- Pb3Ag2Zn2P4 (space group P-3m1): v2-sregTM density of states within about 0.4 eV of the Fermi level 0.166 states/eV per atom